{"compound": "wurtzite GaN", "space_group": "P6₃mc", "system": "Cr replacing Ga, charge +1, spin 1, about C3v symmetry, nucleus: Ga with 4 N at 1.93 to 2.00 Å, 3.18 Å from the atom with the most spin, mean of 3 alike", "method": "r2SCAN on HSE06 geometries", "⁶⁹Ga nuclear quadrupole coupling eQV_zz/h [MHz]": 17.2, "∫(ρ↑ − ρ↓) dV over the atom's Voronoi cell [electrons]": 0.008}
{"compound": "β-Ga₂O₃", "space_group": "C2/m", "system": "Ga vacancy, charge -1, spin 1, on the Ga site with 4 O at a mean 1.84 Å, about C2h symmetry, nucleus: Ga with 4 O at 1.82 to 1.86 Å, 4.28 Å from the atom with the most spin, mean of 2 alike", "method": "r2SCAN on HSE06 geometries", "⁶⁹Ga nuclear quadrupole coupling eQV_zz/h [MHz]": 15.3, "∫(ρ↑ − ρ↓) dV over the atom's Voronoi cell [electrons]": 0.000}
{"compound": "InGaZnO₄", "space_group": "P2/m", "system": "Hf replacing In adjacent to the In vacancy, Ga and Zn ordered in rows, charge -1, spin 1/2, on the In site with 6 O at a mean 2.19 Å and the In site with 6 O at a mean 2.19 Å, about C1 symmetry, nucleus: Ga with 5 O at 1.87 to 2.17 Å, 4.8 Å from the atom with the most spin", "method": "HSE06", "⁶⁹Ga nuclear quadrupole coupling eQV_zz/h [MHz]": 8.46, "electric field gradient asymmetry parameter": 0.73, "∫(ρ↑ − ρ↓) dV over the atom's Voronoi cell [electrons]": 0.000}